Calculated properties

An O atom (bonded to 3 Ga; 2.34 Å from the defect) at an O vacancy holding one H (charge +1; as H on metal; the missing O was bonded to 2 Ga and 1 Zn; nearest metals Ga at 2.1 Å, Zn at 2.3 Å, Ga at 2.4 Å, Ga at 3.0 Å and Zn at 3.2 Å) in amorphous Ga-Zn-O with Ga:Zn = 1:2 was studied in r²SCAN (remark: such values missed their lab check; a learned potential made the glass; includes a lasting rearrangement of the glass), where its NQCC C_Q for ¹⁷O equals 5.56 MHz and its asymmetry ηQ of the quadrupole coupling tensor equals 0.01.
Within CCSD(T)//ωB97X-D3(BJ), the gas-phase dissociative electron attachment e⁻ + Al(MeCp)Me2 → AlMe2⁻ + MeCp (remark: not checked against measurements) is found to have a minimum energy thermochemically required for the reaction at 0 K of 2.41 eV.
the reaction Ti(N(CH3)2)3(Cp)* → Ti(N(CH3)2)2(Cp)* + N(CH3)2* on Si/Ti-terminated C54-TiSi2(131) (axes a < b < c) was studied in harmonic transition-state theory on RPBE//rev-vdW-DF2 (remark: an adsorbate's ring lies on the surface, and has nearly left its metal; the reactant is unbound in this method, so this means little), where its log10 k_fwd (s⁻¹) at 200 °C equals 4.7, its log10 k_fwd (s⁻¹) at 300 °C equals 6.1 and its log10 k_fwd (s⁻¹) at 400 °C equals 7.2.
An O atom (neighbours Ga at 1.90 Å (which has 4 O), Ga at 1.94 Å (4 O), Zn at 2.11 Å (4 O), In at 2.39 Å (5 O)) in amorphous In-Ga-Zn-O (In:Ga:Zn = 1:2:1) (undefected host, quenched structure no. 6, broadening width 1 eV, energies corrected to reproduce the experimental peak in ZnO) was studied in LAK with a full core hole on r2SCAN geometries (remark: such values missed their lab check; a learned potential made the glass), where its X-ray absorption onset E_onset at the O K edge (0.25 Mb criterion) equals 532.43 eV, its centre of gravity of the oxygen K-edge X-ray absorption spectrum over 528–548 eV equals 538.47 eV, its O K-edge XANES peak energy (peak 1 of 2) equals 534.3 eV and its energy position of oxygen K-edge XANES peak 2 of 2 equals 538.5 eV.
Within r2SCAN+rVV10 on rev-vdW-DF2 geometries, an ordered monolayer of the carboxylic acid C11H5F17O2 (R-COOH → RCOO* + ½ H2, R = 1H,1H,2H,2H-perfluorodecyl) on adsorbate-free Ir(111) surface (1-molecule cell, 2.24 molecules/nm²) (remark: not checked against measurements; a thicker slab probably binds a little more strongly) is found to have a per-molecule reaction energy ΔEr (from the uncoated surface and gaseous reactant, ΔEr < 0 favorable) of -1.60 eV.
The etch step H(g) → H (on the site's own Ge), with the surface's Ge-Si and Ge-Cl parted, and Si-Cl formed (the first reaction of H• near the Ge-Si back bond of (*Si)GeCl3; once the site has reacted with 2 Cl2) on Si0.5Ge0.5(100)-(2×1) with one Cl per dimer atom (starting geometry around one Ge atom: Ge-Cl bonds of 2.17, 2.17 and 2.17 Å, Ge-Si bond of 2.52 Å, in a cell of 1.22 nm²) was studied in r2SCAN+rVV10 (remark: includes the strain of a crowded layer; one random arrangement of the alloy; the path was followed in a higher electronic state), where its zero-point contribution to the reaction energy, referenced to the separated reactants and taken to the product equals 0.21 eV.
Within a mean-field microkinetic model on optB88-vdW//rev-vdW-DF2 (worse than guessing on published processes), the thermal ALD sequence of Ni(CO)4 followed by Al(CH3CH(CH2)CH3)3 for Ni2Al3 growth on (10-11)-oriented, Al-terminated Ni2Al3 (doses: 10 Pa for 2 s then 100 Pa for 10 s, with 5 s purges) (remark: this model missed its lab check; growth from the precursor alone may be false; the model has no sink for the precursor's carbon, so any that stays limits growth; unlimited, CVD-like growth from an endless supply of gas, off the film's composition, with solid C favoured; the co-reactant alone keeps depositing its own metal; the precursor alone deposits more if its residues can form a compound; not yet steady) is found to have a net Al deposition per ALD cycle at 300 °C of 25000 atoms/nm² and a net Ni deposition per ALD cycle at 300 °C of 8.0 atoms/nm².
The Zr–vacancy complex (Zr_Al–V_Al) in aluminium nitride (charge -1, spin 1/2, about C1 symmetry, nucleus: Zr with 5 N at 1.93 to 2.52 Å, part of the defect, 4.27 Å from the atom with the most spin) was studied in DD-PBE0 on HSE06 geometries (remark: the isotropic part lacks core polarization), where its anisotropic component (A∥ − A_iso)/2 of the ⁹¹Zr hyperfine tensor equals -0.15 MHz.
Within HSE06 on r2SCAN geometries, an O atom (bonded to 2 Ga and 1 Zn at 1.87 to 1.96 Å) in amorphous Ga-Zn-O with Ga:Zn = 2:1 (quenched, defect-free, sample ID 4) (remark: such values missed their lab check; a learned potential made the glass) is found to have a NQCC C_Q for ¹⁷O of 5.31 MHz.
Within r2SCAN on HSE06 geometries, the F–P complex (F_C–P_C) in 4H-carborundum [P63mc] (4H polytype, charge +1, spin 1/2, on the quasi-cubic site of C and the quasi-cubic site of C, about C1 symmetry, nucleus: Si with 4 C at 1.87 to 1.90 Å, 2.98 Å from the atom with the most spin) (remark: the isotropic part lacks core polarization) is found to have a Fermi-contact hyperfine coupling a for silicon-29 of -23.1 MHz and a b(²⁹Si) (A∥ = a + 2b) of -1.16 MHz.
Within HSE06-D3(BJ)//r2SCAN+rVV10, the reaction O-Ti(OEt)3* + H2O → O-Ti(OH)(OEt)2* + EtOH (co-reactant's ligand exchange; following O-H* + Ti(OEt)4 → O-Ti(OEt)3* + EtOH; the grafted Ti is bonded to one O of the surface) on α-cristobalite SiO2(101) surface with 4.9 single silanol groups/nm² (A_cell = 1.63 nm²) (remark: not checked against measurements) is found to have a reactant adsorption energy (negative if bound) of -0.68 eV, a reaction energy with reactants and products at infinite separation of 0.31 eV, an overall reaction energy at the most favourable site found (isolated reactants → isolated products) of 0.21 eV, a reaction energy from isolated reactants to adsorbed products (before desorption) of -0.54 eV and an energy change on desorption of the product molecule (adsorbed → gas) of 0.85 eV.
An H atom (of a hydroxyl; nearest O at 0.977 and 1.96 Å; its O has Zn at 2.03 Å (which has 5 O), In at 2.23 Å (5 O)) at two interstitial H from a split H2 (charge 0; as one H on metal and a hydroxyl; the metals nearest to either H are Zn at 1.6 Å, Zn at 1.7 Å, Zn at 2.5 Å, Zn at 2.5 Å and In at 2.7 Å) in amorphous In-Zn-O with In:Zn = 1:3 was studied in r²SCAN (remark: such values missed their lab check, which had only other elements; a learned potential made the glass; includes a lasting rearrangement of the glass), where its ²H quadrupolar coupling constant (C_Q) equals 0.261 MHz and its asymmetry ηQ of the quadrupole coupling tensor equals 0.01.
a Zn vacancy with added 2 H near the interface of amorphous Al2O3 on ZnO(11-20) (at a depth of 2.3 Å in the ZnO from interface 1) was studied in HISS (remark: one site in one model; shallow levels aren't counted), where its stable charge state at the VBM of ZnO equals 2 e and its stable charge state at the CBM of ZnO equals 0.00 e.
Within RPBE ΔSCF on r2SCAN+rVV10 geometries, a surface Si atom (bonded to 4 Ni and Si, and to Ti of the adsorbate; 0.1 Å below the adsorbate-free surface's top heavy atom) beside reacted TiBr4 (split into Br3Ti (on Ni and Si) and Br (on Si)) on pristine NiSi(010) in the Pnma setting with b as the smallest lattice parameter (0.89 nm⁻² coverage) (remark: its lab check passed, but had no case like this; the thin slab distorts; the surface is metastable, as it has a lower form; other products may be lower) is found to have a Si 2p3/2 binding energy (referenced to the Fermi level, calibrated to one measured line) of 99.14 eV and a binding energy offset of the silicon 2p3/2 photoemission peak from the substrate's own peak of -0.54 eV.
Within RPBE on rescaled rev-vdW-DF2 geometries, Ga in place of one Ti atom 2.2 Å below the TiN(100) surface (remark: the same calculation in rev-vdW-DF2 missed its lab check on pure metals) is found to have a reaction energy of Ga-for-Ti substitution by GaH3 gas, with 3/2 H2(g) and solid Ti as by-products of 3.22 eV and an energy of segregation from the corresponding site 4.2 Å deep to this site (negative if favorable) of 0.12 eV.
Sc-doped polar orthorhombic HfO2 (Pca2₁) with Sc on 6.25% of cation sites and charge-compensating vacancies on 1.56% of O sites ((001) epitaxial film, biaxial strain of -1%, alloy modelled by one Hf30Sc2O63 SQS, spatially uniform switching by oxygen transit through the metal planes, via Pbcm) was studied in LDA (remark: the same calculation in r2SCAN+rVV10 missed its lab check; real films switch at far lower fields), where its intrinsic coercive field for forward switching, from the steepest slope of the energy path equals 22.3 MV/cm and its ideal coercive field from the steepest point of the switching energy profile, backward equals 23.1 MV/cm.
An O atom (bonded to 2 Ga and 1 Zn; 3.97 Å from the defect) at an O vacancy (charge 0; the missing O was bonded to 3 Ga; nearest metals Ga at 1.4 Å, Ga at 1.7 Å, Ga at 2.4 Å, Ga at 3.5 Å and In at 3.6 Å) in amorphous In-Ga-Zn-O (In:Ga:Zn = 1:4:1) was studied in r²SCAN (remark: such values missed their lab check; a learned potential made the glass), where its NQCC C_Q for ¹⁷O equals 5.55 MHz and its asymmetry ηQ of the quadrupole coupling tensor equals 0.64.
Within HSE06 ΔSCF on r2SCAN geometries, N on P's site next to interstitial H in zinc-blende GaP [F-43m] (charge -1, atom: Ga with 1 H at 1.78 Å, 1 N at 2.08 Å and 3 P at 2.41 to 2.55 Å, 1.8 Å from the defect) (remark: such values missed their lab check, which had only other elements; one k-point can split like atoms by about 0.3 eV) is found to have a Ga 2p BE shift vs. pristine crystal of -0.38 eV.
Within PBEsol on HSE06 geometries, the Cl–F complex (Cl_O–F_i) in m-zirconium oxide (charge -1, spin 1/2, on the O site with 3 Zr at a mean 2.09 Å, about C1 symmetry, nucleus: Zr with 7 O at 2.05 to 2.28 Å, 5.63 Å from the atom with the most spin) is found to have a Voronoi atomic spin population ρ of 0.005 electrons.
wurtzite AlN with Ca on 8.33% of the cation sites and Hf on 8.33% of the cation sites ((0001) film at +2% biaxial strain, one quasi-random Al40Ca4Hf4N48 cell, lowest unconstrained path found for polarization reversal in 48 formula units) was studied in LDA (remark: not checked against measurements), where its energy barrier for polarization reversal equals 62.4 meV per formula unit.
Within harmonic transition-state theory on rev-vdW-DF2, the Al(C2H5)2I* → Al(C2H5)2* + I* step on the (101) face of Al/Cu-terminated θ-CuAl2 (remark: this method missed its lab check on barriers; no saddle was found on the path) is found to have a log10 of the reverse rate constant in s⁻¹ at 300 °C, per site at unit coverages of 13.1 and a log10 of the probability of reaction per surface impingement from the gas at 300 °C of 0.0.
Within r²SCAN, an O atom (bonded to 3 In and 1 Zn at 2.00 to 2.38 Å) in amorphous In-Ga-Zn-O (In:Ga:Zn = 5:1:6) (quenched, defect-free, sample ID 5) (remark: such values missed their lab check; a learned potential made the glass) is found to have a NQCC C_Q for ¹⁷O of -2.32 MHz and an asymmetry ηQ of the quadrupole coupling tensor of 0.64.
gaseous GeHBr2 (name: dibromogermyl radical) was studied in binary-encounter-Bethe (BEB) theory on G0W0 levels//ωB97X-D3(BJ) (remark: this method missed its lab check), where its maximum total electron ionization cross section σ_max equals 12.7 Å².
Within r²SCAN, Mg at the (11-22)[1-100] symmetric tilt grain boundary in hcp Ru (one solute atom per 0.95 nm²) (remark: only its sign was checked against measurements; the host has moments that may be an artifact) is found to have an effect of solute on work of separation, per solute atom, Rice-Wang (positive = cohesion-enhancing, negative = embrittling), without solute rearrangement to other surface sites of -1.48 eV and a change in work of separation per unit area (solute left in its as-cleaved position) of -0.25 J/m².